Computed values

At the EAM (force field) level, hexagonal Ni₃Fe in No. 194 shows a compression modulus of 241 GPa.
According to PET-OMat-S (machine-learned potential), full-Heusler ZrCo₂Ga (-1% (001) biaxial strain) has an E(ε) − E(0) of 1.980 meV/atom and a mean in-plane stress (negative in compression) of -2.267 GPa.